Within PBEsol, the band of the Ge-B stretch of BH2 bonded to two Ge (the lower in wavenumber of 2 such; one mode per cell) at the reacting site after the step BH3(g) → BH2* + H* (at the two atoms of one dimer (bare Ge and bare Ge)) on bare germanium (001) surface with a 2×1 reconstruction (A_cell = 2.6 nm²) (remark: other bonds also changed, which the equation doesn't show; the product may have lower forms) is found to have a band position (harmonic approximation) of 404 cm^-1.

Within RPBE//r2SCAN+rVV10, the etch step (*NH)2(*O)SiF + HCl(g) → (*NH)(*O)SiClF + *NH2 (HCl breaking the Si-N back bond) on amorphous Si2N2O with 1.7 × 10¹⁴ NH2/cm², 3.4 × 10¹⁴ OH/cm² and 3.4 × 10¹⁴ NH/cm² (starting coordination of the Si site: 1 F at 1.59 Å + 1 O at 1.64 Å + 2 N at 1.69, 1.71 Å, scissile bond 1.71 Å, A_cell = 1.18 nm²) (remark: not checked against measurements; a proton is already shared or passed in the adsorbed state; one patch of a glass that a learned potential made; one site of one small amorphous model; the surface is metastable, as it has a lower form) is found to have a pre-reaction adsorption energy (negative = favorable) of -0.43 eV.

An O atom (bonded to 3 In and 1 Zn; 2.63 Å from the defect) at an O vacancy holding two H (charge +2; as one H on metal and a hydroxyl; the missing O was bonded to 3 In and 1 Zn; nearest metals In at 2.1 Å, In at 2.2 Å, Zn at 2.7 Å, In at 2.7 Å and Zn at 2.9 Å) in amorphous mixed oxide of indium, gallium and zinc in the atomic proportions 3:1:1 was studied in r2SCAN (remark: such values missed their lab check; a learned potential made the glass), where its ¹⁷O C_Q equals 0.88 MHz and its quadrupolar asymmetry equals 0.83.

Within HSE06, V_O near the a-HfO2/a-InGaZn4O7 interface (at a depth of 1.8 Å in amorphous InGaZn4O7 from interface 1) (remark: one site in one model; one charge is only metastable; the glass itself may hold the carrier; a lower structure may be missing; this method missed its lab check) is found to have an ε(+2/0) − E_VBM, a-InGaZn4O7 of 3.08 eV.